Computed values

chromium tungsten antimonide (CrWSb2) (P-3m1, trigonal) was studied in r2SCAN, where its electronic density of states at the Fermi level N(E_F) equals 0.653 states/eV per atom, its Fermi velocity averaged over the Fermi surface equals 3.351 10⁵ m/s, its spin polarisation of the electronic states near the Fermi level equals 29.96 % and its largest local spin magnetic moment μ_spin equals 3.394 μB.
Al (Fm-3m) was studied in PBE, where its electronic density of states at the Fermi level N(E_F) equals 0.413 states/eV per atom and its Fermi velocity averaged over the Fermi surface equals 14.30 10⁵ m/s.